* Ga2O3 in the amorphous phase, Ga atom (bonded to 4 O at 1.83 to 1.86 Å), pristine structure from quench run 7: HSE06 on r²SCAN geometries (remark: such values missed their lab check; a learned potential made the glass) NQCC C_Q for Ga-71 15.4 MHz
* indium gallium oxide (amorphous, 1 In per 2 Ga), Ga atom (bonded to 5 O; 3.52 Å from the defect) at interstitial H (charge -1; as H on metal; nearest metals Ga at 1.7 Å, In at 1.9 Å, Ga at 3.1 Å, Ga at 3.2 Å and In at 3.2 Å): HSE06 on r²SCAN geometries (remark: such values missed their lab check; a learned potential made the glass; usually not the lowest form at this charge; includes a lasting rearrangement of the glass) NQCC C_Q for Ga-71 -16.4 MHz
* gallium zinc oxide (amorphous, 5 Ga per 1 Zn), Ga atom (bonded to 5 O at 1.87 to 2.00 Å), pristine structure from quench run 4: HSE06 on r²SCAN geometries (remark: such values missed their lab check; a learned potential made the glass; the sign means little, as η is near 1) NQCC C_Q for Ga-71 -7.6 MHz
* amorphous indium gallium zinc oxide with an atomic ratio of In:Ga:Zn = 1:4:1, Ga atom (bonded to 4 O at 1.79 to 1.89 Å), pristine structure from quench run 6: DFT-r2SCAN (remark: such values missed their lab check; a learned potential made the glass) NQCC C_Q for Ga-71 -20.3 MHz, ηQ 0.16
* amorphous Ga-Zn oxide (Ga:Zn = 2:1), Ga atom (neighbours O at 1.86, 1.87, 1.90 and 1.91 Å; nearest metal Ga at 2.87 Å; 2.28 Å from the defect) at an O vacancy (charge +2; the missing O was bonded to 2 Ga and 1 Zn; nearest metals Ga at 2.0 Å, Ga at 2.3 Å, Zn at 2.5 Å, Ga at 3.1 Å and Ga at 3.4 Å): LAK on r²SCAN geometries (remark: such values missed their lab check; a learned potential made the glass; includes a lasting rearrangement of the glass) NQCC C_Q for Ga-71 -18.8 MHz, ηQ 0.60
* gallium zinc oxide (amorphous, 1 Ga per 1 Zn), Ga atom (bonded to 5 O; to 4 O without the defect; 3.31 Å from the defect) at an O vacancy (charge +2; the missing O was bonded to 2 Ga and 2 Zn; nearest metals Ga at 1.9 Å, Zn at 2.2 Å, Zn at 2.3 Å, Ga at 3.3 Å and Zn at 3.6 Å): DFT-r2SCAN (remark: such values missed their lab check; a learned potential made the glass; includes a lasting rearrangement of the glass) NQCC C_Q for Ga-71 -14.1 MHz, ηQ 0.58
* amorphous indium gallium zinc oxide with an atomic ratio of In:Ga:Zn = 2:3:1, Ga atom (bonded to 4 O; 3.37 Å from the defect) at an O vacancy with one H 3.9 Å away (charge -1; as H on metal; the missing O was bonded to 1 In, 2 Ga and 1 Zn; the metals nearest to the vacant site are Zn at 1.5 Å, Ga at 1.8 Å, Ga at 2.1 Å, Zn at 2.6 Å and In at 3.6 Å): DFT-r2SCAN (remark: such values missed their lab check; a learned potential made the glass; metals trap two of the electrons, and in HSE06 such forms are almost never as stable as charge +1) NQCC C_Q for Ga-71 -14.4 MHz, ηQ 0.82
* amorphous In-Ga oxide (In:Ga = 1:5), Ga atom (bonded to 4 O; 3.15 Å from the defect) at interstitial H (charge -1; as H on metal; nearest metals Ga at 1.5 Å, In at 2.5 Å, Ga at 2.8 Å, Ga at 2.9 Å and Ga at 3.2 Å): HSE06 on r²SCAN geometries (remark: such values missed their lab check; a learned potential made the glass; usually not the lowest form at this charge) NQCC C_Q for Ga-71 21.4 MHz
* amorphous indium gallium zinc oxide with an atomic ratio of In:Ga:Zn = 1:3:6, Ga atom (bonded to 4 O; 3.51 Å from the defect) at an O vacancy holding one H (charge +1; as H on metal; the missing O was bonded to 1 In, 1 Ga and 2 Zn; nearest metals Zn at 1.9 Å, Zn at 2.0 Å, Ga at 2.4 Å, In at 2.4 Å and Zn at 2.9 Å): DFT-r2SCAN (remark: such values missed their lab check; a learned potential made the glass; the sign means little, as η is near 1) NQCC C_Q for Ga-71 -10.5 MHz, ηQ 0.99